Calculations on Rb6HgF12 [R-3] with HSE06 yield a largest unsigned sphere-projected magnetic moment among fluorine sites of 0.49 μB and a largest unsigned sphere-projected magnetic moment among mercury sites of 0.34 μB.

Calculations on monoclinic MoS2Cl3 [#14] with HSE06 yield a largest unsigned sphere-projected magnetic moment among molybdenum sites of 0.66 μB.

With HSE06, we obtain for NaV2Br8 [C2/m] a largest unsigned sphere-projected magnetic moment among vanadium sites of 1.75 μB.

Calculations on LaRh4O8 [R-3m] with HSE06 yield a largest unsigned sphere-projected magnetic moment among oxygen sites of 0.24 μB and a largest unsigned sphere-projected magnetic moment among rhodium sites of 0.16 μB.

With HSE06, we obtain for trigonal K3Ag2NiF9 [#164] a largest unsigned sphere-projected magnetic moment among nickel sites of 1.71 μB, a largest unsigned sphere-projected magnetic moment among silver sites of 0.61 μB and a largest unsigned sphere-projected magnetic moment among fluorine sites of 0.15 μB.

With HSE06, we obtain for orthorhombic Rb2NiBr2Cl2 [#65] a largest unsigned sphere-projected magnetic moment among nickel sites of 1.66 μB.

With HSE06, we obtain for rhombohedral Cu3MgFe2O8 [#166] a largest unsigned sphere-projected magnetic moment among iron sites of 3.93 μB, a largest unsigned sphere-projected magnetic moment among copper sites of 1.03 μB and a largest unsigned sphere-projected magnetic moment among oxygen sites of 0.15 μB.

With HSE06, we obtain for trigonal CoTiRuO6 [#163] a largest unsigned sphere-projected magnetic moment among cobalt sites of 3.19 μB and a largest unsigned sphere-projected magnetic moment among ruthenium sites of 1.72 μB.

Calculations on rhombohedral Ti4GeSe8 [#166] with HSE06 yield a largest unsigned sphere-projected magnetic moment among titanium sites of 0.88 μB.

Calculations on tetragonal Rb2Cu(O2)Cl4 [#139] with HSE06 yield a largest unsigned sphere-projected magnetic moment among copper sites of 0.63 μB and a largest unsigned sphere-projected magnetic moment among oxygen sites of 0.56 μB.

With HSE06, we obtain for monoclinic Na3Fe2Cl8 [#12] a largest unsigned sphere-projected magnetic moment among iron sites of 4.09 μB and a largest unsigned sphere-projected magnetic moment among chlorine sites of 0.16 μB.

Calculations on tetragonal MnAlO4 [#109] with HSE06 yield a largest unsigned sphere-projected magnetic moment among manganese sites of 2.71 μB and a largest unsigned sphere-projected magnetic moment among oxygen sites of 0.57 μB.

Calculations on cubic CuNi2O4 [#227] with HSE06 yield a largest unsigned sphere-projected magnetic moment among nickel sites of 1.01 μB and a largest unsigned sphere-projected magnetic moment among copper sites of 0.77 μB.

With HSE06, we obtain for triclinic SrRhF6 [#2] a largest unsigned sphere-projected magnetic moment among rhodium sites of 0.62 μB.

With HSE06, we obtain for K3NaRh2O6 [C2/m] a largest unsigned sphere-projected magnetic moment among rhodium sites of 0.59 μB and a largest unsigned sphere-projected magnetic moment among oxygen sites of 0.11 μB.

Calculations on trigonal KBaZnF6 [#149] with HSE06 yield a largest unsigned sphere-projected magnetic moment among zinc sites of 0.29 μB and a largest unsigned sphere-projected magnetic moment among fluorine sites of 0.12 μB.

Calculations on trigonal RbCd2F6 [#162] with HSE06 yield a largest unsigned sphere-projected magnetic moment among fluorine sites of 0.21 μB and a largest unsigned sphere-projected magnetic moment among cadmium sites of 0.10 μB.

With HSE06, we obtain for hexagonal La8Pd4O21 [#185] a largest unsigned sphere-projected magnetic moment among oxygen sites of 0.28 μB and a largest unsigned sphere-projected magnetic moment among palladium sites of 0.15 μB.

Calculations on rhombohedral Cs4Ce3AgS8 [#166] with HSE06 yield a largest unsigned sphere-projected magnetic moment among cerium sites of 0.99 μB.

Calculations on cubic Fr2LiYbBr6 [#225] with HSE06 yield a largest unsigned sphere-projected magnetic moment among ytterbium sites of 0.98 μB.

With HSE06, we obtain for monoclinic KCr2ThO8 [#5] a largest unsigned sphere-projected magnetic moment among chromium sites of 0.77 μB.

Calculations on cubic Cu3MoS4 [#215] with HSE06 yield a largest unsigned sphere-projected magnetic moment among molybdenum sites of 0.58 μB.

With HSE06, we obtain for orthorhombic Cr2ZrTaO8 [#65] a largest unsigned sphere-projected magnetic moment among chromium sites of 2.51 μB and a largest unsigned sphere-projected magnetic moment among oxygen sites of 0.17 μB.

Calculations on hexagonal Ca5(AsO4)3(O2) [#176] with HSE06 yield a largest unsigned sphere-projected magnetic moment among oxygen sites of 0.35 μB.

With HSE06, we obtain for CsCoPuCl6 [P21] a largest unsigned sphere-projected magnetic moment among plutonium sites of 4.72 μB and a largest unsigned sphere-projected magnetic moment among cobalt sites of 2.69 μB.

With HSE06, we obtain for cubic Ag3Mg4F12 [#204] a largest unsigned sphere-projected magnetic moment among silver sites of 0.26 μB.

Calculations on monoclinic Cs2Ce2YS6 [#12] with HSE06 yield a largest unsigned sphere-projected magnetic moment among cerium sites of 0.99 μB.

Calculations on triclinic KBaFe2Cl8 [#2] with HSE06 yield a largest unsigned sphere-projected magnetic moment among iron sites of 4.08 μB and a largest unsigned sphere-projected magnetic moment among chlorine sites of 0.16 μB.

Calculations on triclinic TlCaFe2Br8 [#1] with HSE06 yield a largest unsigned sphere-projected magnetic moment among iron sites of 3.92 μB and a largest unsigned sphere-projected magnetic moment among bromine sites of 0.17 μB.

Calculations on rhombohedral MnPdF6 [#148] with HSE06 yield a largest unsigned sphere-projected magnetic moment among manganese sites of 2.56 μB and a largest unsigned sphere-projected magnetic moment among palladium sites of 1.46 μB.

Calculations on AuVS2 [P63/mmc] with HSE06 yield a largest unsigned sphere-projected magnetic moment among vanadium sites of 1.32 μB.

With HSE06, we obtain for monoclinic Na2Ca3BiO6 [#12] a largest unsigned sphere-projected magnetic moment among oxygen sites of 0.15 μB and a largest unsigned sphere-projected magnetic moment among bismuth sites of 0.12 μB.